DFT results

O2P2S3Sr2 [C2/m] was studied in GGA-PBEsol (remark: doubtful), where its effective mass of electrons equals 0.36 mₑ. Cs2La2SSe3 [P3m1] was studied in rMS-RPBEl, where its effective mass of electrons equals 0.70 mₑ. Within WC, magnesium phosphide [P-3m1] is found to have an effective mass of electrons of 0.33 mₑ. lanthanum lutetium oxide [Pmn21] was studied in GGA-PBEsol, where its effective mass of electrons equals 0.67 mₑ. SSe2TeZn4 [Pm] was studied in rVV10, where its effective mass of electrons equals 0.30 mₑ. S2Se4Sn3 [P3m1] was studied in OFR2, where its effective mass of electrons equals 0.37 mₑ. Within GGA-PBEsol, ZnIn3AsS4 [P1] is found to have an effective mass of electrons of 0.14 mₑ. CsI5Na4 [Immm] was studied in GGA-PBEsol, where its effective mass of electrons equals 0.29 mₑ. Within OFR2, AgAuInAlS2Se2 [C2] is found to have an effective mass of electrons of 0.20 mₑ. SrCuO6I [P312] was studied in GGA-PBEsol, where its effective mass of electrons equals 2.02 mₑ. AlInSe3 [C2/m] was studied in rVV10, where its effective mass of electrons equals 0.11 mₑ. Within SCAN+rVV10, Cs2I4Te [I4/mmm] is found to have an effective mass of electrons of 0.51 mₑ.